{"formula": "ordered WSnS2.5Se1.5", "sg": "P3m1", "xc": "r2SCAN+rVV10", "ΔEf [eV/atom]": -0.43}